Within DFT (r2SCAN), PbHfO3 [No. 221] (in the PbTiO3 lattice) is found to have a compression modulus of 317 GPa. In experiments on unstrained PbHfO3 (orthorhombic perovskite, Pbam), the bulk modulus is 142 GPa.
rock-salt SrS [No. 225] (under uniaxial strain of +3% in the [001] direction) was studied in HSE03, where its calculated band gap Eg equals 3.26 eV. Experiment gives unstrained SrS (rock salt, Fm-3m) a band gap of 4.3 eV (indirect).
Within DFT-PBE, Zn3Ge3As4F4 [Imm2] is found to have a N(E) within ~0.4 eV of EF of 0.134 states/eV per atom.
Within PET-OMAD-S (machine-learned potential), sulvanite-type Cu3TaTe4 is found to have a lowest zone-center optical phonon frequency (negative if imaginary) of 53.48 1/cm.